Calculated properties

ordered PbS0.25Se0.75 in Pmm2, no. 25 | LDA (remark: doubtful) | lowest optical phonon frequency at Γ (imaginary shown as negative) 26.53 cm⁻¹
SnSi4C5 in Imm2 | PET-OMAD-S (machine-learned potential) | lowest optical phonon frequency at Γ (imaginary shown as negative) 144.2 cm⁻¹
Li2Zn2InSb in R3m, no. 160 | MACE-MPA-0 (machine-learned potential) | lowest optical phonon frequency at Γ (imaginary shown as negative) -26.25 cm⁻¹
palladium disulfide in Pa-3, no. 205, lattice fixed to that of PdSe2 | PET-MAD-S 1.6 (machine-learned potential) | lowest optical phonon frequency at Γ (imaginary shown as negative) 75.29 cm⁻¹
Hf2TaNbN4 in Pmm2 | SevenNet-0 (machine-learned potential) | lowest optical phonon frequency at Γ (imaginary shown as negative) -29.76 cm⁻¹
Pd2Ni2SiGe3 in Pm, no. 6 | SevenNet-l3i5 (machine-learned potential) | lowest optical phonon frequency at Γ (imaginary shown as negative) 78.12 cm⁻¹
beta-tin monosulfide in Cmcm, no. 63, uniaxial [001] strain of +0.8% | rev-vdW-DF2 | lowest optical phonon frequency at Γ (imaginary shown as negative) -78.71 cm⁻¹
BaCaTi2O6 in Amm2, no. 38, +1% biaxial strain parallel to (001) | PBE | lowest optical phonon frequency at Γ (imaginary shown as negative) -72.09 cm⁻¹ | average high-frequency dielectric constant 5.705 | mean long-wavelength refractive index 2.389
TaZrCu in I4mm, no. 107 | PBEsol | lowest optical phonon frequency at Γ (imaginary shown as negative) 107.6 cm⁻¹
barium zinc fluoride in Cmc21, no. 36, uniaxial [100] strain of +1% | r2SCAN | lowest optical phonon frequency at Γ (imaginary shown as negative) 53.86 cm⁻¹ | average high-frequency dielectric constant 2.410 | mean long-wavelength refractive index 1.552 [measured: unstrained BaZnF4 (Cmc21): refractive index = 1.507 (at 1060 nm, middle principal value)]
Mn2Hg2S3Se in R3m | MACE-MPA-0 (machine-learned potential) (remark: not the ground state) | lowest optical phonon frequency at Γ (imaginary shown as negative) 21.08 cm⁻¹
InGaAl2O6 in Cm, no. 8 | MACE-MPA-0 (machine-learned potential) | lowest optical phonon frequency at Γ (imaginary shown as negative) 82.62 cm⁻¹
GeSiO4 in Cmmm, +1% uniaxial strain along [010] | PBE | lowest optical phonon frequency at Γ (imaginary shown as negative) 184.8 cm⁻¹ | average high-frequency dielectric constant 3.962
RuCoSi2 in P21 | SevenNet-l3i5 (machine-learned potential) | lowest optical phonon frequency at Γ (imaginary shown as negative) 111.3 cm⁻¹
ordered W0.75Mo0.25O3 in Pmm2, no. 25 | PBEsol | lowest optical phonon frequency at Γ (imaginary shown as negative) -215.3 cm⁻¹
ordered Ge0.75Si0.25 in P3m1, no. 156, -1.5% biaxial strain parallel to (0001) | LDA | lowest optical phonon frequency at Γ (imaginary shown as negative) 53.34 cm⁻¹